Calculated properties

Ag3 O4 P1 (P4̄3m, No. 215) was studied in r²SCAN, where its formation enthalpy equals -1.23 eV per atom. As measured, Ag3 O4 P1 (cubic, P-43n) has a formation enthalpy of -990 kJ/mol, or -1.28 eV/atom (298 K).

Within GGA-PBEsol, Hf1 Rh5 (Cmmm, No. 65) is found to have a bulk modulus of 258 GPa.

Ga1 Hg1 Se2 (I4/mcm, No. 140) (under 8 GPa) was studied in r²SCAN, where its unit-cell edge length a equals 7.386 angstrom, its unit-cell edge length c equals 6.148 angstrom, its crystal density equals 8.482 g/cm^3, its average distance from each atom to its closest neighbor equals 2.571 angstrom, its minimum first-shell distance around Hg equals 3.074 angstrom and its distance from mercury to the furthest atom in its first coordination sphere equals 3.125 angstrom.

B1 Co1 Cu2 Mg1 (P4/mmm, No. 123) was studied in GGA-PBEsol, where its atomic volume equals 11.7 A^3/atom.

Within SCAN, Ru1 Si2 Zr6 (P6̄2m, No. 189) is found to have a DOS within ~0.2 eV of EF of 1.067 states/eV per atom.

Within r²SCAN, Al1 Ba1 Cu1 S3 (Cmcm, No. 63) is found to have a formation enthalpy of -1.35 eV per atom.

Within GGA-PBEsol, cubic perovskite NaTaO₃ (remark: doubtful) is found to have a directionally averaged hole effective mass (harmonic mean) of 1.619 m₀.

C1 Lu4 O3 (Cmmm, No. 65) was studied in GGA-PBEsol, where its atomic volume equals 13.0 A^3/atom.

Al2 Pt1 (Cmc2₁, No. 36) was studied in r²SCAN, where its R(589 nm) equals 52.27 %, its optical constant n at 589 nm equals 2.455, its optical extinction coefficient at a wavelength of 589 nm equals 2.938, its optical constant n at 193 nm equals 1.561 and its optical extinction coefficient at a wavelength of 193 nm equals 2.120.

Sb4S2Se3Te (Pm) was studied in mTASK, where its computed band gap equals 0.75 eV.

C₈H₆IN (P1̄, No. 2) was studied in PET-OMAD-S+D3(BJ) (machine-learned potential) (remark: without LO-TO splitting), where its highest-frequency Γ mode without LO–TO splitting equals 3110 1/cm.

Within vdW-DF, CaZn7O12 (Im-3) is found to have a DOS within ~0.4 eV of EF of 0.870 states/eV per atom.

Within DFT-LDA, Co1 Mn1 Nb1 Si2 (I4̄m2, No. 119) (remark: not the ground state; doubtful) is found to have a lowest Γ-point phonon frequency excluding acoustic modes (imaginary reported as negative) of 141.9 1/cm.

Within r²SCAN, Cu2 Mg2 Sr1 (I4/mmm, No. 139) is found to have a formation enthalpy of -0.05 eV per atom.

Ag1 Al1 (P6/mmm, No. 191) (with the lattice vectors of AgIn) was studied in r²SCAN, where its R(589 nm) equals 79.97 %, its optical constant n at 589 nm equals 1.607, its optical extinction coefficient at a wavelength of 589 nm equals 5.029, its optical constant n at 193 nm equals 0.676 and its optical extinction coefficient at a wavelength of 193 nm equals 1.363.

Within GGA-PBEsol, Ta2RuCo3Ni2 (Cmmm) is found to have a total magnetic moment per atom of 0.23 μB/atom.